Q: What does HSE06 give for a bismuth dopant on a calcium site in CaCuO2 (P4/mmm) (on 1 of 8 sublattice sites)?
A: The substitution energy E_sub is 4.27 eV.

Task: estimate the rVV10 result for Ru substituting for Se (site 1 of 2) in ε-InSe (P-6m2) (1 in 16) (remark: doubtful: the run may have ended in a false, metastable or unconverged electronic or spin state).
Answer: substitution energy E_sub 3.89 eV

Task: estimate the LDA result for Br substituting for Te in ScSbTe (I4/mmm) (1 in 10) (remark: doubtful: it includes the strain energy of another functional's geometry).
Answer: substitution energy E_sub -1.04 eV

Q: What does r2SCAN+rVV10 give for an arsenic dopant on a sulfur site in Pt4SSe6Te (P1) (on 1 of 4 sublattice sites)?
A: The substitution energy E_sub is 0.38 eV.

Q: What does r²SCAN give for a mercury dopant on an indium site (next to 4 P) in As4Ga3In3P2 (P3m1) (on 1 of 9 sublattice sites)?
A: The substitution energy E_sub is 1.61 eV.

Task: estimate the r²SCAN result for a bismuth dopant on a tin site (site 2 of 2) in MgSe5Sn4 (C2/m) (on 1 of 12 sublattice sites) (remark: doubtful: a reported test of magnetic order or of stability may not show what is said of it).
Answer: substitution energy E_sub 0.74 eV

Task: estimate the HSE06+D3(BJ) result for Cl substituting for S (site 2 of 2) in Hf2TaS4Se2 (P-3m1) (1 in 16) (remark: doubtful: it includes the strain energy of another functional's geometry).
Answer: substitution energy E_sub 0.33 eV

Task: estimate the rVV10 result for a scandium dopant on a titanium site in S2Se6Sn3Ti (P3m1) (on 1 of 4 sublattice sites) (remark: doubtful).
Answer: substitution energy E_sub -1.07 eV

Q: What does r2SCAN+rVV10 give for a copper dopant on a manganese site in FeMnSi2 (Fm-3m) (on 1 of 8 sublattice sites)?
A: The substitution energy E_sub is 0.59 eV.

Task: estimate the PET-MAD-S 1.6 (machine-learned potential) result for a cadmium dopant on a silicon site in NiSi2 (nickel disilicide) (Fm-3m) (on 1 of 32 sublattice sites).
Answer: substitution energy E_sub 0.55 eV

Task: estimate the PBEsol result for V substituting for Al (next to 9 Al and 3 Mn) in gamma2-Mn5Al8 (R3m) (1 in 16).
Answer: substitution energy E_sub -1.13 eV

Task: estimate the PBEsol result for an iron dopant on an indium site (site 1 of 3) in In7Te10 (R32) (on 1 of 14 sublattice sites) (remark: doubtful).
Answer: substitution energy E_sub 2.03 eV

Q: What does r2SCAN+SOC give for Hg substituting for Zn in Y4CuZn2Ga (R-3m) (1 in 8)?
A: The substitution energy E_sub is -0.52 eV.

Task: estimate the PBEsol+D3(BJ) result for Zn substituting for Cu in stannite Cu2HgGeS4 (I-42m) (1 in 8) (remark: doubtful: it includes the strain energy of another functional's geometry).
Answer: substitution energy E_sub 0.09 eV

Task: estimate the LDA result for a sodium dopant on a germanium site in kesterite CZGeS (I-4) (on 1 of 4 sublattice sites) (remark: doubtful: it includes the strain energy of another functional's geometry).
Answer: substitution energy E_sub 1.22 eV

Task: estimate the HSE06 result for an indium dopant on an antimony site in PtSb2Zr6 (P31m) (on 1 of 12 sublattice sites).
Answer: substitution energy E_sub 1.69 eV

Task: estimate the r2SCAN+rVV10 result for a nickel dopant on a rhodium site in AsRhS (Pca21) (on 1 of 8 sublattice sites) (remark: doubtful: it includes the strain energy of another functional's geometry).
Answer: substitution energy E_sub 1.45 eV

Q: What does PET-MAD-S 1.6 (machine-learned potential) give for a bismuth dopant on a selenium site (site 5 of 7) in Hf2Se7Ta2Te (Pm) (on 1 of 14 sublattice sites) (remark: doubtful: it includes the strain energy of another functional's geometry)?
A: The substitution energy E_sub is 2.55 eV.

Task: estimate the r²SCAN result for Hf substituting for V (site 2 of 3) in Ba5V5O14 (P-3m1) (1 in 5) (remark: doubtful).
Answer: substitution energy E_sub -1.82 eV

Q: What does HSE06 give for Nb substituting for Ti (site 1 of 3) in Ti5Sn2 (C2/m) (1 in 20)?
A: The substitution energy E_sub is 0.32 eV.

Q: What does r²SCAN give for a tin dopant on a zinc site (next to 4 Mg and 8 Pt) in ordered Mg0.25Zn0.75Pt (I4/mmm) (on 1 of 15 sublattice sites)?
A: The substitution energy E_sub is 0.40 eV.

Q: What does r2SCAN+SOC give for a tantalum dopant on a molybdenum site in MoP (molybdenum monophosphide) (P3m1) (on 1 of 18 sublattice sites) (remark: doubtful: it includes the strain energy of another functional's geometry)?
A: The substitution energy E_sub is -0.36 eV.

Task: estimate the MACE-MPA-0 (machine-learned potential) result for P substituting for Te (5-fold site) in Sc4Te4Se (C2/m) (1 in 12).
Answer: substitution energy E_sub -0.28 eV

Task: estimate the PET-OMat-S (machine-learned potential) result for Zr substituting for Ta (next to 2 Ir and 6 W) in Ta4W3Ir (Pmmm) (1 in 16).
Answer: substitution energy E_sub 0.33 eV

Q: What does r2SCAN-L give for a bismuth dopant on a tantalum site in O6RuSr2Ta (Fm-3m) (on 1 of 4 sublattice sites) (remark: doubtful: it includes the strain energy of another functional's geometry)?
A: The substitution energy E_sub is 8.70 eV.

Q: What does SevenNet-l3i5 (machine-learned potential) give for a bismuth dopant on a tungsten site in orthorhombic tungsten diphosphide (on 1 of 12 sublattice sites)?
A: The substitution energy E_sub is 3.96 eV.

Q: What does PET-OMat-S+D3(BJ) (machine-learned potential) give for a sulfur dopant on a tellurium site (next to 4 Cd) in ordered Cd0.75Hg0.25Te (Amm2) (on 1 of 16 sublattice sites)?
A: The substitution energy E_sub is -0.50 eV.

Q: What does HSE06 give for Cu substituting for Ag in YAgAl4Ge2 (R-3m) (1 in 4)?
A: The substitution energy E_sub is -0.70 eV.

Task: estimate the r2SCAN+rVV10 result for Zn substituting for Ni in L10 NiPt (P4/mmm) (1 in 16) (remark: doubtful: it includes the strain energy of another functional's geometry).
Answer: substitution energy E_sub -0.87 eV

Q: What does PBEsol give for an antimony dopant on a ruthenium site in AlN2RuTi4 (P-6m2) (on 1 of 4 sublattice sites) (remark: doubtful)?
A: The substitution energy E_sub is -0.48 eV.

Task: estimate the r²SCAN result for a lanthanum dopant on a calcium site in As2CaNi2Y (P-3m1) (on 1 of 4 sublattice sites).
Answer: substitution energy E_sub -0.76 eV

Task: estimate the LDA result for Bi substituting for Cd in Ca2CdAsSb (Cmc21) (1 in 6) (remark: doubtful: it includes the strain energy of another functional's geometry).
Answer: substitution energy E_sub 1.89 eV